Computed values

According to r²SCAN, the Cu interstitial (Cu$_\text{i}$) in α-Al$_{2}$O$_{3}$ (μ$_{tot}$(q = 0) = 1 μB, μ$_{tot}$(q = -1) = 0 μB, q = 0 in a metastable atomic configuration) (remark: one charge is never the lowest (negative U); such values missed their lab check) has a relaxation energy (charge 0, from the geometry of charge -1) of 2.25 eV.
At the DD-r2SCAN level, Al-site Re (Re$_\text{Al}$) in AlN (total magnetic moment 1 μB for q = +1 and 0 μB for q = 0) (remark: such values missed their lab check) shows a relaxation energy (charge +1, from the geometry of charge 0) of 0.76 eV, a Huang Rhys factor (charge +1, from the geometry of charge 0) of 18, an effective phonon energy (charge +1, along the +1/0 configuration coordinate) of 35 meV, a relaxation energy (charge 0, from the geometry of charge +1) of 0.74 eV, a Huang Rhys factor (charge 0, from the geometry of charge +1) of 17 and an effective phonon energy (charge 0, along the +1/0 configuration coordinate) of 35 meV.
According to HSE06, O-site Se (Se$_\text{O}$) in monoclinic Ga$_{2}$O$_{3}$ (O site surrounded by 3 Ga atoms averaging 1.91 Å away, m$_{tot}$(q = +3) = 1 μB, m$_{tot}$(q = +2) = 0 μB) (remark: one charge is never the lowest (negative U); such values missed their lab check) has a relaxation energy (charge +3, from the geometry of charge +2) of 1.04 eV, a Huang Rhys factor (charge +3, from the geometry of charge +2) of 35, an effective phonon energy (charge +3, along the +3/+2 configuration coordinate) of 24 meV, a relaxation energy (charge +2, from the geometry of charge +3) of 1.26 eV, a Huang Rhys factor (charge +2, from the geometry of charge +3) of 39 and an effective phonon energy (charge +2, along the +3/+2 configuration coordinate) of 27 meV.
According to HSE06, a H–N defect pair (H$_\text{i}$–N$_\text{O}$) in bixbyite In$_{2}$O$_{3}$ (μ$_{tot}$(q = +1) = 1 μB, μ$_{tot}$(q = 0) = 0 μB, q = +1 in a metastable atomic configuration) (remark: one charge is never the lowest (negative U); such values missed their lab check) has a relaxation energy (charge +1, from the geometry of charge 0) of 0.74 eV, a Huang Rhys factor (charge +1, from the geometry of charge 0) of 21, an effective phonon energy (charge +1, along the +1/0 configuration coordinate) of 29 meV, a relaxation energy (charge 0, from the geometry of charge +1) of 0.96 eV, a Huang Rhys factor (charge 0, from the geometry of charge +1) of 25 and an effective phonon energy (charge 0, along the +1/0 configuration coordinate) of 34 meV.
According to r2SCAN with HSE06 band edges, Si-site Ce (Ce$_\text{Si}$) in β-Si$_{3}$N$_{4}$ (space group P6$_{3}$/m) (remark: not checked against measurements) has a relaxation energy (hole capture at charge -1) of 1.26 eV and an emission width at 300 K (hole capture at charge -1) of 0.68 eV.
At the HISS level, a Zn–Li defect pair (Zn$_\text{Ga}$–Li$_\text{Ga}$) in GaN (μ$_{tot}$(q = 0) = 1 μB, μ$_{tot}$(q = -1) = 2 μB, q = -1 in a metastable atomic configuration) (remark: such values missed their lab check) shows a relaxation energy (charge 0, from the geometry of charge -1) of 1.08 eV, a Huang Rhys factor (charge 0, from the geometry of charge -1) of 36, an effective phonon energy (charge 0, along the 0/-1 configuration coordinate) of 27 meV, a relaxation energy (charge -1, from the geometry of charge 0) of 1.13 eV, a Huang Rhys factor (charge -1, from the geometry of charge 0) of 35 and an effective phonon energy (charge -1, along the 0/-1 configuration coordinate) of 30 meV.
At the HSE06 level, a vacancy–Ga defect pair (Va$_\text{Zn}$–Ga$_\text{Zn}$) in InGaZnO$_{4}$ (space group P2/m) (ordered-cation model, N↑ − N↓ equivalent to 1 μB at q = 0 and 0 μB at q = -1) (remark: one charge is never the lowest (negative U); such values missed their lab check) shows a relaxation energy (charge 0, from the geometry of charge -1) of 0.83 eV, a Huang Rhys factor (charge 0, from the geometry of charge -1) of 24, an effective phonon energy (charge 0, along the 0/-1 configuration coordinate) of 28 meV, a relaxation energy (charge -1, from the geometry of charge 0) of 1.12 eV, a Huang Rhys factor (charge -1, from the geometry of charge 0) of 30 and an effective phonon energy (charge -1, along the 0/-1 configuration coordinate) of 33 meV.
According to r²SCAN, a H–S defect pair (H$_\text{i}$–S$_\text{O}$) in alpha-quartz SiO$_{2}$ (μ$_{tot}$(q = 0) = 1 μB, μ$_{tot}$(q = -1) = 0 μB, q = -1 in a metastable atomic configuration) (remark: one charge is never the lowest (negative U); such values missed their lab check) has a relaxation energy (charge 0, from the geometry of charge -1) of 2.17 eV and a relaxation energy (charge -1, from the geometry of charge 0) of 2.71 eV.
At the HSE06 level, a H–B defect pair (H$_\text{i}$–B$_\text{C}$) in C (space group Fd-3m) (total magnetic moment 0 μB for q = 0 and 1 μB for q = -1) (remark: the pair isn't bound at some charges; such values missed their lab check) shows a relaxation energy (charge 0, from the geometry of charge -1) of 1.62 eV.
According to DD-r2SCAN, O-site C (C$_\text{O}$) in MgO (total magnetic moment 2 μB for q = 0 and 1 μB for q = -1) (remark: from an extrapolated curve; such values missed their lab check) has a relaxation energy (charge 0, from the geometry of charge -1) of 1.26 eV and a Huang Rhys factor (charge 0, from the geometry of charge -1) of 19.
According to HISS, Pt on Si's site in 3C-SiC (space group F-43m) (net spin 2 μB at charge 0 and 3 μB at charge -1) (remark: the spin is unsure; such values missed their lab check) has a relaxation energy (charge 0, from the geometry of charge -1) of 0.30 eV, a Huang Rhys factor (charge 0, from the geometry of charge -1) of 4.5, an effective phonon energy (charge 0, along the 0/-1 configuration coordinate) of 58 meV, a relaxation energy (charge -1, from the geometry of charge 0) of 0.34 eV, a Huang Rhys factor (charge -1, from the geometry of charge 0) of 4.9 and an effective phonon energy (charge -1, along the 0/-1 configuration coordinate) of 61 meV.
According to r²SCAN, Si-site Sc (Sc$_\text{Si}$) in Si$_{2}$N$_{2}$O (space group Cmc2$_{1}$) (total magnetic moment 1 μB for q = 0 and 0 μB for q = -1) (remark: from an extrapolated curve; such values missed their lab check) has a relaxation energy (charge 0, from the geometry of charge -1) of 0.47 eV and a Huang Rhys factor (charge 0, from the geometry of charge -1) of 11.
According to HSE06, O-site S (S$_\text{O}$) in tetragonal rutile SnO$_{2}$ (μ$_{tot}$(q = +2) = 0 μB, μ$_{tot}$(q = +1) = 1 μB, q = +2 in a metastable atomic configuration) (remark: one charge is never the lowest (negative U); a lower electronic state was found; such values missed their lab check) has a relaxation energy (charge +2, from the geometry of charge +1) of 2.12 eV.
According to HISS, Sc-site Zr (Zr$_\text{Sc}$) in cubic Sc$_{2}$O$_{3}$ (space group Ia-3) (Sc site surrounded by 6 O atoms averaging 2.12 Å away, m$_{tot}$(q = +1) = 0 μB, m$_{tot}$(q = 0) = 1 μB) (remark: one charge is never the lowest (negative U); such values missed their lab check) has a relaxation energy (charge +1, from the geometry of charge 0) of 1.46 eV, a Huang Rhys factor (charge +1, from the geometry of charge 0) of 32, an effective phonon energy (charge +1, along the +1/0 configuration coordinate) of 42 meV, an effective phonon energy (charge 0, along the +1/0 configuration coordinate) of 40 meV and an emission width at 0 K (hole capture at charge 0) of 0.64 eV.
At the HSE06 level, a vacancy–Be defect pair (Va$_\text{As}$–Be$_\text{Ga}$) in GaAs (total magnetic moment 1 μB for q = -1 and 0 μB for q = -2) (remark: one charge is never the lowest (negative U); the pair isn't bound at some charges; such values missed their lab check) shows a relaxation energy (charge -1, from the geometry of charge -2) of 0.38 eV and a relaxation energy (charge -2, from the geometry of charge -1) of 0.49 eV.
According to r²SCAN, Cd-site Tc (Tc$_\text{Cd}$) in CdTe (total magnetic moment 4 μB for q = +1 and 5 μB for q = 0) (remark: the spin is unsure; from an extrapolated curve; such values missed their lab check) has a relaxation energy (charge +1, from the geometry of charge 0) of 0.22 eV and a Huang Rhys factor (charge +1, from the geometry of charge 0) of 29.
At the HSE06 level, interstitial Si (Si$_\text{i}$) in Si (total magnetic moment 0 μB for q = 0 and 1 μB for q = -1) (remark: such values missed their lab check) shows a relaxation energy (charge 0, from the geometry of charge -1) of 0.06 eV, a Huang Rhys factor (charge 0, from the geometry of charge -1) of 2.7, an effective phonon energy (charge 0, along the 0/-1 configuration coordinate) of 22 meV, a relaxation energy (charge -1, from the geometry of charge 0) of 0.06 eV, a Huang Rhys factor (charge -1, from the geometry of charge 0) of 2.6 and an effective phonon energy (charge -1, along the 0/-1 configuration coordinate) of 22 meV.
At the HSE06 level, Ge-site Ir (Ir$_\text{Ge}$) in zinc-blende GeSi (remark: not converged with the cell's size; unreliable, as a larger cell changes the relaxation energy greatly) shows a relaxation energy (hole capture at charge -1) of 0.29 eV.
At the DD-r2SCAN level, interstitial O (O$_\text{i}$) in A-type La$_{2}$O$_{3}$ (total magnetic moment 1 μB for q = +1 and 0 μB for q = 0) (remark: one charge is never the lowest (negative U); from an extrapolated curve; such values missed their lab check) shows a relaxation energy (charge +1, from the geometry of charge 0) of 1.13 eV and a Huang Rhys factor (charge +1, from the geometry of charge 0) of 42.
According to DD-r2SCAN, Ti on Zr's site in monoclinic ZrO2 (space group P21/c) (net spin 0 μB at charge 0 and 1 μB at charge -1) (remark: such values missed their lab check) has a relaxation energy (charge 0, from the geometry of charge -1) of 1.04 eV, a Huang Rhys factor (charge 0, from the geometry of charge -1) of 17, an effective phonon energy (charge 0, along the 0/-1 configuration coordinate) of 55 meV, a relaxation energy (charge -1, from the geometry of charge 0) of 1.10 eV, a Huang Rhys factor (charge -1, from the geometry of charge 0) of 19 and an effective phonon energy (charge -1, along the 0/-1 configuration coordinate) of 52 meV.
According to DD-r2SCAN, C on O's site in HfO2 (space group Pca21) (on the O site with 4 Hf neighbours at a mean 2.18 Å, net spin 0 μB at charge +6 and 1 μB at charge +5, in a metastable form at charge +6) (remark: it has rearranged away from the named sites; one charge is never the lowest (negative U); an unsure charge correction; a lower structure may be missing; such values missed their lab check) has a relaxation energy (charge +6, from the geometry of charge +5) of 2.26 eV, a Huang Rhys factor (charge +6, from the geometry of charge +5) of 53, an effective phonon energy (charge +6, along the +6/+5 configuration coordinate) of 40 meV, a relaxation energy (charge +5, from the geometry of charge +6) of 2.12 eV, a Huang Rhys factor (charge +5, from the geometry of charge +6) of 42 and an effective phonon energy (charge +5, along the +6/+5 configuration coordinate) of 48 meV.
According to HISS, B-site Co (Co$_\text{B}$) in c-BN (total magnetic moment 2 μB for q = 0 and 3 μB for q = -1) (remark: such values missed their lab check) has a relaxation energy (charge 0, from the geometry of charge -1) of 0.56 eV, a Huang Rhys factor (charge 0, from the geometry of charge -1) of 5.7, an effective phonon energy (charge 0, along the 0/-1 configuration coordinate) of 86 meV, a relaxation energy (charge -1, from the geometry of charge 0) of 0.61 eV, a Huang Rhys factor (charge -1, from the geometry of charge 0) of 6.0 and an effective phonon energy (charge -1, along the 0/-1 configuration coordinate) of 89 meV.
According to HSE06, a vacant Ti site (Va$_\text{Ti}$) in anatase TiO$_{2}$ (μ$_{tot}$(q = 0) = 2 μB, μ$_{tot}$(q = -1) = 1 μB, q = 0 in a metastable atomic configuration) (remark: one charge is never the lowest (negative U); such values missed their lab check) has a relaxation energy (charge -1, from the geometry of charge 0) of 2.06 eV.
At the r²SCAN level, Mo on Ga's site in zinc-blende GaP (space group F-43m) (net spin 2 μB at charge +1 and 1 μB at charge 0) (remark: such values missed their lab check) shows a relaxation energy (charge +1, from the geometry of charge 0) of 0.08 eV, a Huang Rhys factor (charge +1, from the geometry of charge 0) of 3.1, an effective phonon energy (charge +1, along the +1/0 configuration coordinate) of 23 meV, a relaxation energy (charge 0, from the geometry of charge +1) of 0.08 eV, a Huang Rhys factor (charge 0, from the geometry of charge +1) of 3.1 and an effective phonon energy (charge 0, along the +1/0 configuration coordinate) of 23 meV.